HfZr4S3Se7 (P3m1) by SevenNet-l3i5+D3(BJ) (machine-learned potential) => E_form -1.42 eV per atom
Sn5Si3 (Cm) by MS0 (remark: doubtful: it includes the strain energy of another functional's geometry) => E_form 0.19 eV per atom
CsInRuH6 (P312) by RPA@r2SCAN => E_form -0.09 eV per atom
YTi2Ge2 (I4/mmm) by PET-OMat-S (machine-learned potential) => E_form -0.69 eV per atom